Calculated properties

crystal & space group & theory & remark & energy of formation [eV per atom] \\
\hline
C3Sn & R3m & DFT (PBEsol) & doubtful: it includes the strain energy of another functional's geometry & 1.5 \\